Computed values

r2SCAN+rVV10//rev-vdW-DF2 run on SiH3Cl* dissociation to SiH3* + Cl* at the (110) surface of molybdenum (remark: the same calculation in rev-vdW-DF2 missed its lab check; it probably has a faster way to split; the saddle is mainly another motion than the bond's breaking) finished: intrinsic activation energy of the surface step, from the adsorbed reactant = 0.42 eV, apparent activation energy relative to the gas-phase reactant = -2.42 eV
optB88-vdW//rev-vdW-DF2 run on CH2C(CH)O* dissociation to CH2C(C)O* + H* at the (10-11) surface of ruthenium (remark: the same calculation in rev-vdW-DF2 missed its lab check) finished: intrinsic activation energy of the surface step, from the adsorbed reactant = 0.51 eV